Computed values

- Sr5Nb2V2O15 (P3m1): HSE06 hybrid DFT computed band gap 2.97 eV
- Ta2WMn(110) surface (Fm-3m, No. 225), 6.6 Å film: HISS computed band gap 0.00 eV